Calculated properties

Task: estimate the revPBE result for a (11-20)-oriented surface of CaGaGeH (space group P3m1, no. 156) (6.2 Å slab) (remark: doubtful: it includes the strain energy of another functional's geometry).
Answer: surface energy 0.63 J/m2

Task: estimate the DFT-LDA result for a (110)-oriented surface of In2Si2O7 (space group C2/m, no. 12) (10.3 Å slab).
Answer: surface energy 1.11 J/m2

Q: What does PW91 give for the (100) surface of FeB-type TiSi (space group Pnma) (9.7 Å film) (remark: doubtful: it includes the strain energy of another functional's geometry)?
A: The surface energy is 2.45 J/m2.

Task: estimate the GGA-PBEsol result for a (110)-oriented surface of half-Heusler LuNiSb (4.4 Å slab).
Answer: surface energy 1.43 J/m2